{"formula": "NaO6ScTi2", "sg": "I-42m", "xc": "SevenNet-l3i5 (machine-learned potential)", "lowest q = 0 optical phonon frequency ν_opt (minus sign if imaginary) [1/cm]": -220.8}
{"formula": "CaMg2Bi2", "sg": "P-3m1", "case": "-1.5% uniaxial strain along [11-20]", "xc": "DFT (PBEsol)", "lowest q = 0 optical phonon frequency ν_opt (minus sign if imaginary) [1/cm]": 57.67}
{"formula": "O6Pb2SnTi", "sg": "P4mm", "xc": "DFT (PBE)", "remark": "doubtful", "computed Eg (direct) [eV]": 2.330}
{"formula": "Sr2TiMoO6", "sg": "P4/mmm", "xc": "DFT (PBEsol)", "E_form [eV/atom]": -2.90}